{"formula": "Rb₂U₂NpS₆", "sg": "No. 12", "xc": "r²SCAN+rVV10", "sizes of spin moments (with spin-orbit coupling, U) [μB]": 2.15, "sizes of spin moments (with spin-orbit coupling, Np) [μB]": 3.43, "net spin moment (with spin-orbit coupling) [μB per formula unit]": 8.63}
{"formula": "PmPaSe4", "sg": "C2/m", "xc": "r²SCAN+rVV10 shifted to the HSE06 gap", "remark": "4f levels left out", "calculated onset above band gap [eV]": 0.36, "onset of direct absorption at 10 per μm [eV]": 2.66, "direct absorption at 589 nm [per μm]": 0.38, "efficiency of an ideal solar cell 0.5 μm thick by direct absorption [%]": 15.8}
{"formula": "Zr₂Mn₄Al₃C₃", "sg": "No. 15", "xc": "r²SCAN", "electrons per atom (filled shells, C 2p)": 3.3, "band centre from the Fermi level (filled shells, C 2p) [eV]": -4.28}
{"formula": "CdInO(AsO₄)", "sg": "No. 15", "xc": "r²SCAN", "electrons per atom (filled shells, Cd 4d)": 9.9, "band centre from the valence band top (filled shells, Cd 4d) [eV]": -6.59, "electrons per atom (filled shells, In 5s)": 0.5, "band centre from the valence band top (filled shells, In 5s) [eV]": -4.99, "electrons per atom (filled shells, In 5p)": 0.7, "band centre from the valence band top (filled shells, In 5p) [eV]": -3.62}
{"formula": "Ti2Ni2InBi", "sg": "I-42d", "xc": "r²SCAN", "energy of formation [eV per atom]": -0.37}
{"formula": "Fe₂NiAl", "sg": "No. 123", "xc": "r²SCAN", "unscreened plasma energy of free electrons [eV]": 4.62, "least unscreened plasma energy over polarisations [eV]": 4.21, "lowest plasmon [eV]": 19.11, "plasmonic quality −ε1/ε2 at 633 nm": 0.36, "sunlight absorbed by an opaque piece [%]": 38, "daylight through a 10 nm film [%]": 26}
{"formula": "T′-samarium cuprate", "xc": "r²SCAN+U", "remark": "4f levels left out", "energy above hull [meV/atom]": 0.0, "density [g/cm³]": 7.75, "net moment without 4f moments [μB per formula unit]": 0.00}
{"formula": "Mg₃Rh₄Ge", "sg": "No. 166", "xc": "r²SCAN", "elastic constant (C11) [GPa]": 264, "elastic constant (C12) [GPa]": 99.2, "elastic constant (C13) [GPa]": 89.7, "elastic constant (C33) [GPa]": 287, "elastic constant (C44) [GPa]": 78.9, "elastic constant (C14) [GPa]": -2.1}
{"formula": "Ba₃Pd₃Ga₈", "sg": "No. 71", "xc": "r²SCAN", "width of hyperbolic range [eV]": 0.00, "mean interband ε2 from 800 to 2500 nm": 28}
{"formula": "Li₃US₄", "sg": "No. 139", "xc": "r²SCAN", "mean Bader charge (Li) [e]": 0.90, "mean Bader charge (U) [e]": 2.17, "mean Bader charge (S) [e]": -1.22}
{"formula": "SrRhAl₅", "sg": "No. 123", "xc": "r²SCAN", "mean Bader charge (Sr) [e]": 1.06, "mean Bader charge (Rh) [e]": -4.17, "mean Bader charge (Al) [e]": 0.62}
{"formula": "ludlamite (Fe₃(PO₄)₂·4H₂O)", "xc": "HSE06", "calculated band gap [eV]": 4.15}